DFT results

| formula | space group | case | method | remark | result | lab value |
|---|---|---|---|---|---|---|
| trigonal YScInN3 | P3m1, trigonal | - | PET-OMat-S (machine-learned potential) | - | formation energy from the elements -1.13 eV per atom | - |
| high-temperature cubic Ni3Sn | - | - | PW91 | - | N(E) within ~0.2 eV of E_F 0.708 states/eV per atom; average Fermi velocity 4.678 10⁵ m/s | - |
| trigonal WMoS3Se | P3m1, trigonal | - | PBE+D3(BJ) | - | computed E_g (direct) 1.615 eV | - |
| hexagonal boron nitride (BN) | P-6m2, hexagonal | -1% (0001) biaxial strain | GFN1-xTB (tight binding) | - | lowest zone-center optical phonon frequency (negative if imaginary) 10.66 1/cm | - |
| hexagonal lanthanum oxide | P-3m1, trigonal | -0.8% (0001) biaxial strain | DFT (PBEsol) | doubtful | electron effective mass m* 1.33 mₑ | - |
| hcp lutetium | - | - | MACE-MPA-0 (machine-learned potential) | - | lowest zone-center optical phonon frequency (negative if imaginary) 52.61 1/cm | - |
| orthorhombic NaMgVO4 | Cmcm, orthorhombic | - | PET-OMat-S (machine-learned potential) | - | lowest zone-center optical phonon frequency (negative if imaginary) 98.53 1/cm | - |
| tetragonal Cu2ZnHfSe4 | I-42m, tetragonal | - | DFT (PBE) | - | computed VBM–CBM gap 0.94 eV | - |
| orthorhombic HfTa2ZrSi4 | Pmm2, orthorhombic | -1% (001) biaxial strain | DFT (PBEsol) | - | N(E) within ~0.2 eV of E_F 0.530 states/eV per atom | - |
| trigonal HgZnTe2 | P3m1, trigonal | P3m1 site ordering, fraction of unlike pairs = 17% | PET-MAD-S 1.6+D3(BJ) (machine-learned potential) | - | relative energy taking the P3m1 atomic ordering with 33% unlike-species pairs as zero 0.472 meV atom⁻¹ | - |
| trigonal CoAgGa | P3m1, trigonal | alternating spin-up and spin-down (0001) planes | vdW-DF-cx | - | V/N 14.2 Å³/atom | - |
| monoclinic InGaScAlO6 | Cm, monoclinic | at 2.5 gigapascals | DFT (PBE) | - | V/N 12.0 Å³/atom | - |
| γ-CuBr | F-43m | +2% biaxial strain in the (111) plane | GFN1-xTB (tight binding) | - | electron effective mass m* 0.33 mₑ | unstrained CuBr (F-43m): electron mass = 0.28 m_e |
| PbZn4S5 | R3m | - | DFT (PBEsol) | - | harmonic average of the effective mass of holes over crystal directions 0.546 mₑ | - |
| CuPt-ordered InGaSb2 | - | - | RPBE | doubtful: it includes the strain energy of another functional's geometry | formation energy from the elements -0.11 eV per atom | - |
| tetragonal ZrCr4N5 | I4/mmm, tetragonal | - | DFT-LDA | - | V/N 9.0 Å³/atom | - |